Computed values

We ran DFT (r2SCAN) on chromium mononitride (P6_3/mmc, no. 194) and found that its 3d-projected electron count per Cr site in the occupied bands is 4.4, its normalized first moment of the occupied Cr 3d projected density of states about EF is -3.43 eV, its 2p-projected electron count per N site in the occupied bands is 4.2 and its normalized first moment of the occupied N 2p projected density of states about EF is -5.27 eV.
When Rb8AuI4Br3 (R-3m, no. 166) is calculated with r2SCAN+rVV10, the 4p-projected electron count per Br site in the occupied bands is 5.8 and the normalized first moment of the occupied Br 4p projected density of states about the VBM is -1.33 eV.
When Cu6ZnSi (P-6m2) is calculated with DFT (r2SCAN), the 3d-projected electron count per Cu site in the occupied bands is 9.8, the normalized first moment of the occupied Cu 3d projected density of states about EF is -3.50 eV, the 3d-projected electron count per Zn site in the occupied bands is 10, the normalized first moment of the occupied Zn 3d projected density of states about EF is -7.86 eV, the 3p-projected electron count per Si site in the occupied bands is 3.5 and the normalized first moment of the occupied Si 3p projected density of states about EF is -4.53 eV.
When Sc2FeSn6 (Cmmm, no. 65) is calculated with DFT (r2SCAN), the 5p-projected electron count per Sn site in the occupied bands is 2.8 and the normalized first moment of the occupied Sn 5p projected density of states about EF is -3.21 eV.